| compound | symmetry | case | functional | result |
|---|---|---|---|---|
| Cu2Sn | Pnma | - | DFT-PBEsol | volume 15.5 Å3/atom |
| AgAu₂InBi₂ | P-4m2, #115 | - | SCAN | N(E) within ~0.4 eV of EF 0.363 states/eV per atom |
| Zr2CoNiGe2 | P21/c | 2 + 2 superlattice | SevenNet-0 (machine-learned potential) | heat of formation -0.77 eV/atom |
| PbSnSSe | Cm | - | r2SCAN+rVV10 | me* 0.24 m0 |
| BaCo₃Pb₂ | P6/mmm, #191 | - | PET-OMat-S (machine-learned potential) | GH 37.41 GPa; Young's modulus E in the Hill approximation 92.64 GPa; elastic stiffness c11 92.71 GPa; elastic stiffness c12 26.94 GPa; elastic stiffness c13 43.16 GPa; elastic stiffness c33 134.9 GPa |
| PbAt₂ | - | freestanding sheet | r2SCAN+rVV10 | unit cell dimension a 4.608 Å; average nearest-neighbor distance ⟨dNN⟩ 3.313 Å; geometric thickness (center to center of the outermost atoms) 3.949 Å |
| TaNbMo8 | P4/m | 1 + 1 superlattice | SG4 | heat of formation -0.09 eV/atom |
| HfTiCo2B6 | C2/m | 2 + 2 superlattice | r2SCAN+rVV10 | N(E) within ~0.4 eV of EF 0.227 states/eV per atom |